Computed values

Hg₂AgBa₂RbSe₂S₂F₂ (space group C2/m, no. 12), (130)-oriented surface; DFT-r2SCAN; γ_surf 0.32 J/m^2
Mg8ZnMo15O32 (space group Cm); r²SCAN+U; atomic volume 12.0 Å3/atom
AlGeSe (space group R3̄m, no. 166); r²SCAN+rVV10; magnetic moment 0.00 μB/atom
Pt₂SmGe₂ (space group P4/nmm, no. 129), (201)-oriented surface; DFT-r2SCAN; WF 3.99 eV
Au₇Hf₂Y (space group P4/mmm, no. 123); DFT-r2SCAN; elastic shear modulus 50 GPa; E 135 GPa
chromic phosphate (CrPO₄) (space group C2/m, no. 12); DFT-r2SCAN; ΔHf -2.38 eV atom⁻¹
tantalum oxytriiodide (TaOI₃) (space group C2/m, no. 12), (203̄)-oriented surface; r²SCAN+rVV10; γ_surf 0.16 J/m^2
ZnAl7As8 (space group F-43m), (331) surface; DFT-r2SCAN; γ_surf 0.90 J/m^2
TaIr₃Y₄O₁₄ (space group R3̄m, no. 166), (101̄7)-oriented surface; DFT-r2SCAN; γ_surf 1.56 J/m^2
ZrPtSn (space group F-43m); DFT-HSE06; computed direct band gap 2.17 eV; computed E_gap with SO coupling 1.19 eV
Mo2GaN (space group P-6m2); DFT-r2SCAN; mass density 9.07 g/cm^3; E_coh 5.01 eV atom⁻¹; D(EF) 0.496 per eV per atom
La₃Ba₅Sb₆ (space group Pc, no. 7); r²SCAN+rVV10; elastic shear modulus 22 GPa; E 55 GPa
Sn₃Al₂Ga₈Mg₃P₁₆ (space group P23, no. 195); DFT-HSE06; computed direct band gap 2.30 eV; computed E_gap with SO coupling 2.27 eV
ordered Ga₀.₂₅Al₀.₇₅N (space group Pmn2₁, no. 31), C-for-N substitution; the study of a defect (r²SCAN+rVV10, along one configuration coordinate); room-temperature spectral width of the acceptor emission 0.55 eV; defect electron-phonon coupling strength (Huang-Rhys S) 8.7
Hf2Ta2Ni4ZnSn3 (space group P-42m); DFT-r2SCAN; magnetic moment 0.00 μB/atom
Al₂LaN₃ (space group Cmc2₁, no. 36), (100)-oriented surface; DFT-r2SCAN; γ_surf 1.42 J/m^2
SrBON (space group R3c); DFT-HSE06; computed direct band gap 4.74 eV; computed E_gap with SO coupling 4.73 eV; mass density 4.13 g/cm^3; decomposition energy (negative if stable) 25 meV per atom
V₁₇TmB₃₆ (space group Pmmm, no. 47); DFT-r2SCAN (remark: 4f moments left out; the magnetic order is undecided); magnetic moment 0.02 μB/atom
KBa3TaO6 (space group R-3c); DFT-HSE06; computed bandgap energy 5.03 eV
K2NiF4-type barium orthostannate; DFT-HSE06; computed direct band gap 4.82 eV
CaSbAsO₆ (space group P312, no. 149); r²SCAN+rVV10; mass density 5.00 g/cm^3; decomposition energy (negative if stable) 17 meV per atom; E_coh 4.84 eV atom⁻¹
Bi₄Sr₉Ba₃I₆Br₆ (space group P4/mmm, no. 123); DFT-HSE06; computed bandgap energy 1.60 eV
Zn₃SeS₂ (space group I4̄m2, no. 119); DFT-r2SCAN; mass density 4.56 g/cm^3; decomposition energy (negative if stable) 8 meV per atom; E_coh 3.06 eV atom⁻¹
Li₂VO₄H (space group P2₁, no. 4); r²SCAN+D4; ΔHf -2.25 eV atom⁻¹